Computed values

| Crystal | Space group | Method | Bulk elastic modulus [GPa] |
|---|---|---|---|
| AlCl4Sb2Se2 | P-1 | r²SCAN+rVV10 | 14 |
| Ta5Ga2Ge | I4/mcm | r2SCAN | 200 |
| NpO6Sc2 | P321 | r2SCAN | 156 |
| beta-rubidium oxalate | - | r2SCAN | 32 |
| La2Ni2Zn | Immm | PBEsol | 80 |
| AsSTh | P4/nmm | r²SCAN+rVV10 | 108 |
| Cu3Ni4 | R-3m | r2SCAN | 192 |
| LuO32Sr23Zr4 | Cmmm | r2SCAN | 88 |
| Bi7O24PrSn6 | P1 | r2SCAN | 83 |
| PSi31Y16 | Fmm2 | PBEsol | 88 |
| Bi4Ge5IrO18 | Pm | r2SCAN | 52 |
| HfIr2Mg | Fm-3m | PBEsol | 204 |
| Ba2MgTe3 | Pnma | r²SCAN+rVV10 | 33 |
| BaIr2Si2 | P2_1/c | r2SCAN | 129 |
| BeK2Se2 | Ibam | r²SCAN+rVV10 | 29 |
| iron diboride (FeB2) | Pnma | PBEsol | 333 |
| B2 LuZn | - | r2SCAN | 75 |
| AgCuHgGeTe4 | I-4 | r2SCAN | 47 |
| TeOF2 | P21 | r²SCAN+rVV10 | 29 |
| Y3Zr2Sb3 | P63/mcm | r²SCAN+rVV10 | 89 |
| Ruddlesden-Popper Fe2O6Sr3 | - | r²SCAN+U | 122 |
| AlFe6Rh | P4/mmm | r2SCAN | 174 |
| Fe8Ni | I4/mmm | PBEsol | 180 |
| Ag2BaZn3 | P6/mmm | r2SCAN | 59 |